* trigonal Y$_2$RuI$_2$ (P$\bar{3}$m1): r2SCAN+rVV10 net magnetization 0.0 μ_B/atom
* orthorhombic TlCaF$_3$ (Pnma): r2SCAN meta-GGA net magnetization 0.0 μ_B/atom
* rhombohedral CaIn$_5$N$_2$ (R$\bar{3}$m): r2SCAN+rVV10 net magnetization 0.0 μ_B/atom
* Rb4AgPbBi2 (Pma2): DFT (PBEsol) net magnetization 0.0 μ_B/atom
* Zn14As2S17 (Cm): r2SCAN meta-GGA net magnetization 0.0 μ_B/atom
* orthorhombic K$_2$NbP$_2$ (Ibam): r2SCAN+rVV10 (remark: the magnetic order is undecided) net magnetization 0.0 μ_B/atom
* LiScB2C2 (P-6m2, No. 187): r2SCAN meta-GGA net magnetization 0.0 μ_B/atom
* trigonal LiBaLaCl$_6$ (P3): r2SCAN+rVV10 net magnetization 0.0 μ_B/atom
* tetragonal Sr$_3$HfCu$_2$Sb$_4$ (I$\bar{4}$2d): r2SCAN meta-GGA net magnetization 0.0 μ_B/atom
* rock-salt zinc monoxide: r2SCAN meta-GGA net magnetization 0.0 μ_B/atom [measured: ZnO (P63mc): saturation moment per atom = 0.0045 μB (298 K, defect-induced magnetism, 480 nm thick film, maximum versus thickness; bulk is diamagnetic, SQUID magnetometry)]
* orthorhombic LaOS (Cmce): r2SCAN meta-GGA net magnetization 0.0 μ_B/atom
* monoclinic NaNbN$_2$ (P2$_1$/c): r2SCAN meta-GGA net magnetization 0.0 μ_B/atom
* hexagonal YTiSi$_3$ (P6$_3$/mmc): r2SCAN meta-GGA net magnetization 0.0 μ_B/atom
* trigonal BaInSn (P3m1): r2SCAN meta-GGA net magnetization 0.0 μ_B/atom
* trigonal Zn$_{14}$I$_2$O$_{21}$ (P$\bar{3}$1m): r2SCAN meta-GGA net magnetization 0.0 μ_B/atom
* rhombohedral Lu$_2$PBr (R$\bar{3}$m): r2SCAN meta-GGA net magnetization 0.0 μ_B/atom